We ran r2SCAN on BiRbClF3 (#12) and found that its electrons per atom (filled shells, Rb 4p) is 6.0, its band centre from the valence band top (filled shells, Rb 4p) is -8.03 eV, its electrons per atom (filled shells, Bi 6s) is 1.8, its band centre from the valence band top (filled shells, Bi 6s) is -7.67 eV, its electrons per atom (filled shells, Bi 6p) is 1.1 and its band centre from the valence band top (filled shells, Bi 6p) is -3.48 eV. When Ni3Al15Ge4 (nickel aluminum germanide) (#229) is calculated with r2SCAN, the electrons per atom (filled shells, Ni 3d) is 8.9, the band centre from the Fermi level (filled shells, Ni 3d) is -2.73 eV, the electrons per atom (filled shells, Al 3p) is 2.0, the band centre from the Fermi level (filled shells, Al 3p) is -3.94 eV, the electrons per atom (filled shells, Ge 4s) is 1.3 and the band centre from the Fermi level (filled shells, Ge 4s) is -8.29 eV. We ran r2SCAN on the Mn-Ni-Pt compound Mn2NiPt8 (#12) and found that its electrons per atom (filled shells, Mn 3d) is 5.5, its band centre from the Fermi level (filled shells, Mn 3d) is -3.09 eV, its electrons per atom (filled shells, Ni 3d) is 8.7, its band centre from the Fermi level (filled shells, Ni 3d) is -2.13 eV, its electrons per atom (filled shells, Pt 5d) is 9.0 and its band centre from the Fermi level (filled shells, Pt 5d) is -3.48 eV. When Pt2Ge (platinum germanide) (#62) is calculated with r2SCAN, the electrons per atom (filled shells, Pt 5d) is 9.0, the band centre from the Fermi level (filled shells, Pt 5d) is -3.53 eV, the electrons per atom (filled shells, Ge 4s) is 1.4, the band centre from the Fermi level (filled shells, Ge 4s) is -9.94 eV, the electrons per atom (filled shells, Ge 4p) is 2.8 and the band centre from the Fermi level (filled shells, Ge 4p) is -5.01 eV.